Computed values

According to LDA, 1L-NbOCl2 in the NbOI2-type phase (+2% equibiaxial strain, relaxation seeded with a polar structure) (remark: not checked against measurements) has a lattice constant along the metal-oxygen chain axis of 3.898 Å, a lattice constant along the halogen-bridged axis of 6.722 Å, a thickness between its outer atomic planes of 3.81 Å, a metal dimerization (long minus short metal-metal distance across the halogen bridges) of 0.829 Å, an in-plane 2D polarization of 165 pC/m and an effective charge of a metal atom over its polar displacement of 9.8 e.